BaGeB2O6 (space group I4/m), (101) surface / band alignment in G0W0 (on r2SCAN's bands) (remark: the crystal distorts in a learned potential) / E_vac − E_VBM (G0W0, lowest-energy surface): 8.98 eV / E_vac − E_CBM (G0W0, most stable face): 1.73 eV
trigonal NaY₂BiS₂ (sodium yttrium bismuth sulfide) (space group No. 164), (011̄3) facet / r2SCAN meta-GGA / γ_surf: 0.48 J m-2
monoclinic Be1 Cs1 P5 Si3 (space group No. 15) / r2SCAN meta-GGA / Wulff-averaged surface energy: 0.48 J m-2 / fraction of the Wulff shape covered by the predominant {hkl} family: 62 % / Wulff shape flatness: 2.97 / elongation of the Wulff shape: 1.09 / equilibrium morphology sphericity: 0.72 / formation energy of a 5 nm nanoparticle: -0.339 eV per atom
orthorhombic silicon carbide (space group No. 36) / a fit to the RPA's screening (on r2SCAN's bands) / range-separation parameter: 1.41 Å⁻¹
cubic barium metatantalate (space group No. 225) / HSE06 hybrid DFT / theoretical band-gap energy: 3.43 eV [experiment: BaTa2O6 (orthorhombic): band gap = 4.1 eV]
triclinic Ge1 S24 V16 (space group No. 2) / r2SCAN meta-GGA / volume per atom: 17.6 A^3/atom
BeCN2 (space group Pbcm) / HSE06 hybrid DFT / theoretical band-gap energy: 2.63 eV
rhombohedral Ba8 O87 P16 Po1 Ta16 (space group No. 146) / r2SCAN meta-GGA / volume per atom: 14.3 A^3/atom
trigonal Hg5 S2 Ta2 Te2 (space group No. 164) / r2SCAN meta-GGA / mass density: 9.53 g cm⁻³ / energy of cohesion: 3.02 eV per atom / Fermi-level density of states: 0.22 per eV per atom
rhombohedral B1 Bi1 S3 (space group No. 148) / r2SCAN+rVV10 / magnetization M: 0.00 μB per atom
tetragonal KLi₃TiO₄ (potassium lithium titanium oxide) (space group No. 88) / r2SCAN+rVV10 / mass density: 2.74 g cm⁻³ / energy of cohesion: 5.02 eV per atom
trigonal As3 Mg4 Sb1 Sr2 (space group No. 164) / HSE06 hybrid DFT / theoretical direct band gap: 1.63 eV / theoretical E_g (with SOC): 1.49 eV